With r2SCAN, we obtain for monoclinic ordered Ta$_{0.5}$Nb$_{0.5}$W (space group Pm, no. 6) (on the lattice of TaW2Mo) an average DOS within approximately ±0.2 eV of the Fermi level of 0.680 states/eV per atom, a mean magnitude of the group velocity on the Fermi surface of 6.017 10⁵ m/s, an orientationally averaged unscreened plasma frequency of 7.681 eV and a directionally averaged resistivity–mean free path product of 6.873 10⁻¹⁶ Ω m².